- manganese arsenide (Mn4As3) [C2/m, #12]: hybrid DFT (HSE06) (remark: not the ground state; doubtful: it includes the strain energy of another functional's geometry) formation energy from the elements 0.03 eV atom⁻¹